## Si (silicon), substitutional Rh impurity, in its lowest form at each charge
DFT-HSE06 results
change in defect formation energy at -1.5% volumetric strain under hydrostatic deformation, charge state 0: -38 meV
change in defect formation energy at +1.5% volumetric strain under hydrostatic deformation, charge state 0: 35 meV
formation energy shift for q = 0 under -2% in-plane biaxial strain on (001), energetically preferred orientation: -187 meV
formation energy shift for q = 0 under +2% in-plane biaxial strain on (001), energetically preferred orientation: -33 meV
formation enthalpy change of the defect in charge state 0 with uniaxial loading along [110] to -1% strain, preferred orientation: -45 meV
formation enthalpy change of the defect in charge state 0 with uniaxial loading along [110] to +1% strain, preferred orientation: -54 meV

## cubic diamond (carbon), substitutional Zn impurity, in its lowest form at each charge
DFT-HSE06 results
hydrostatic strain-induced shift in formation energy for charge state q = -2 at ΔV/V = -1.5%, with EF at the valence band maximum: 469 meV
hydrostatic strain-induced shift in formation energy for charge state q = -2 at ΔV/V = +1.5%, with EF at the valence band maximum: -460 meV
E_f(ε) − E_f(0) for charge state q = -2 with EF at the VBM, biaxial strain ε = -2% in the (001) plane, most favorable orientation: 808 meV
E_f(ε) − E_f(0) for charge state q = -2 with EF at the VBM, biaxial strain ε = +2% in the (001) plane, most favorable orientation: -1588 meV
formation enthalpy change of the defect in charge state -2 with uniaxial loading along [110] to -1% strain, preferred orientation, Fermi energy at the valence-band edge: 164 meV
formation enthalpy change of the defect in charge state -2 with uniaxial loading along [110] to +1% strain, preferred orientation, Fermi energy at the valence-band edge: -396 meV

## AlN (aluminum nitride), complex formed by Ga on the Al site and O on the N site, in its lowest form at each charge
DFT-HSE06 results
remark: not checked against measurements
hydrostatic strain-induced shift in formation energy for charge state q = -1 at ΔV/V = -1.5%, with EF at the valence band maximum: 128 meV
hydrostatic strain-induced shift in formation energy for charge state q = -1 at ΔV/V = +1.5%, with EF at the valence band maximum: -130 meV
change in defect formation energy at -2% biaxial strain in the (001) plane for charge state -1, with the Fermi level at the VBM: 315 meV
change in defect formation energy at +2% biaxial strain in the (001) plane for charge state -1, with the Fermi level at the VBM: -451 meV
formation enthalpy change of the defect in charge state -1 with uniaxial loading along [100] to -1% strain, preferred orientation, Fermi energy at the valence-band edge: 36 meV
formation enthalpy change of the defect in charge state -1 with uniaxial loading along [100] to +1% strain, preferred orientation, Fermi energy at the valence-band edge: -94 meV

## 4H-silicon carbide [P6₃mc], complex formed by B on the C site and O at an interstitial site, in its lowest form at each charge
DFT-HSE06 results
remark: not checked against measurements
hydrostatic strain-induced shift in formation energy for charge state q = +2 at ΔV/V = -1.5%, with EF at the valence band maximum: 258 meV
hydrostatic strain-induced shift in formation energy for charge state q = +2 at ΔV/V = +1.5%, with EF at the valence band maximum: -250 meV
change in defect formation energy at -2% biaxial strain in the (001) plane for charge state +2, with the Fermi level at the VBM: 837 meV